DFT results

We ran r2SCAN on neutral lithium at an interstitial site in LaTaO4 (C2/c, monoclinic) (periodic cell with 24 atoms) and found that its calculated widest gap near the Fermi level is 4.316 eV and its calculated gap between filled and empty levels is 0.000 eV.
When lead substituting for aluminum (site 1 of 4) in Al4SeS3 (P3m1, trigonal) (1 out of 16) is calculated with LDA, the calculated widest gap near the Fermi level is 0.649 eV and the calculated gap between filled and empty levels is 0.000 eV.